Sc$_{3}$Rh$_{2}$ (P$\bar{3}$m1, no. 164), cell parameters taken from Sc$_{3}$Pt$_{2}$ / mBEEF / density of states within about 0.2 eV of the Fermi level: 0.775 states/eV per atom